{"compound": "La4GeSb", "system": "slab cut parallel to the (001) plane, about 9 Å thick (on the ordered crystal's own axes), with P for the outermost Sb", "method": "r²SCAN", "remark": "doubtful", "near-Fermi-level density of states (DOS, window half-width ≈ 0.2 eV) [states/eV per atom]": 1.233}
{"compound": "Y2Rh3Si", "space_group": "P63/mmc", "system": "(10-10) surface, 14.2 Å film", "method": "HSE06", "near-Fermi-level density of states (DOS, window half-width ≈ 0.2 eV) [states/eV per atom]": 0.421}
{"compound": "Hf4RhPd", "space_group": "Cmmm", "system": "(100) slab, 9.2 Å film", "method": "r2SCAN+SOC", "near-Fermi-level density of states (DOS, window half-width ≈ 0.2 eV) [states/eV per atom]": 0.711}
{"compound": "AgCu2Sn4", "system": "slab cut parallel to the (10-11) plane, about 7 Å thick (on the ordered crystal's own axes), with Bi for the outermost Sn", "method": "r²SCAN", "near-Fermi-level density of states (DOS, window half-width ≈ 0.2 eV) [states/eV per atom]": 0.333}
{"compound": "PrFe2Si2", "space_group": "I4/mmm", "method": "PBEsol+SOC", "remark": "doubtful: the run may have ended in a false, metastable or unconverged electronic or spin state", "near-Fermi-level density of states (DOS, window half-width ≈ 0.2 eV) [states/eV per atom]": 2.360, "maximum local spin moment [Bohr magnetons]": 0.013}
{"compound": "LuRhSn", "space_group": "P-62m", "system": "(10-10) slab, 6.5 Å film", "method": "PBEsol", "near-Fermi-level density of states (DOS, window half-width ≈ 0.2 eV) [states/eV per atom]": 0.780}
{"compound": "Zr3Fe2Rh", "space_group": "P4/mmm", "system": "(101) surface, 12.0 Å film", "method": "PBEsol", "near-Fermi-level density of states (DOS, window half-width ≈ 0.2 eV) [states/eV per atom]": 0.798, "electron spin polarization in an energy window around EF [%]": 21.05, "maximum local spin moment [Bohr magnetons]": 0.620}
{"compound": "RuNi2Ga3", "space_group": "P4/mmm", "system": "(110) surface, 8.5 Å film", "method": "HISS+SOC", "near-Fermi-level density of states (DOS, window half-width ≈ 0.2 eV) [states/eV per atom]": 0.270}